First-principles data

| formula | system | functional | remark | result |
|---|---|---|---|---|
| hydroxylated monoclinic HfO2(-111) surface (2.3 terminal OH/nm², 2.3 bridging OH/nm²) | C atom (in C6H18N3Zr; bonded to 3 H and N; one of 6 alike) of reacted Zr(NMe2)4 (split into C6H18N3Zr (on Hf and O) and C2H7N (with H from the slab, with no bond to the surface)), θ = 0.76 nm⁻² | HSE06 ΔSCF on r²SCAN+rVV10 geometries | its lab check passed, but had no case like this; other products may be lower | C 1s BE (vs. E_vac of the adsorbate-free surface, one-point calibration to experiment) 290.76 eV |
| reaction Cu(hfac)2* → Cu(CF3C(O)CC(CF3)O)(hfac)* + H* on Al-terminated θ-CuAl2(001) precovered with 3.8 C2H5 per nm² | 1.83 nm² cell, hfac: hexafluoroacetylacetonate | optB88-vdW//rev-vdW-DF2 | the same calculation in rev-vdW-DF2 missed its lab check on clean surfaces' barriers; the barrier may be too high, as the path starts above the reactants' lowest state; the layer rearranges into a higher form than its reference, and a lower one may exist; it binds differently on the clean surface | difference in gas-referenced transition-state energy between the covered and clean surfaces (covered − clean) 2.03 eV |
| wurtzite AlN with Er on 8.33% of the cation sites | stress-free, one quasi-random Al44Er4N48 cell, uniform polarization reversal through the layered hexagonal structure | HSE06 on r²SCAN+rVV10 geometries | not checked against measurements | transition-state energy for polarization switching, relative to the initial polar state 213.1 meV per formula unit |
| La-substituted wurtzite AlN (16.7% of all cation sites) with substitution limited to every second c-plane cation layer | relaxed lattice, Al40La8N48 simulation cell | PBEsol | - | ε⊥(0) relative to c at fixed strain 12.28; static k value along c at fixed strain 12.46 |